Computed values

compound & space group & theory & result \\
\hline
CsKCuBr$_4$ & P2$_1$/m & HSE06 & theoretical least direct gap 1.58 eV \\
C$_{12}$H$_{24}$Ca$_2$N$_6$NiO$_{24}$ & P$\bar{1}$ & HSE06 & theoretical least direct gap 3.84 eV \\
CoRhF$_6$ & C2 & r2SCAN+U & theoretical least direct gap 0.21 eV \\
InAlVCl$_6$ & P$\bar{3}$1c & HSE06 & theoretical least direct gap 3.76 eV \\
Rb2Pu2ZrTe6 & C2/m & HSE06 & theoretical least direct gap 1.47 eV \\
Rb$_2$Hg$_3$Te$_4$ & Pbcn & HSE06 & theoretical least direct gap 1.87 eV; theoretical band gap with spin-orbit coupling 1.67 eV; theoretical least direct gap with spin-orbit coupling 1.67 eV \\
K$_2$NaIrCl$_6$ & I4/m & r2SCAN+rVV10 & theoretical least direct gap 2.16 eV; theoretical band gap with spin-orbit coupling 1.95 eV \\
RaLaMgRuO$_6$ & I$\bar{4}$ & HSE06 & theoretical least direct gap 2.55 eV \\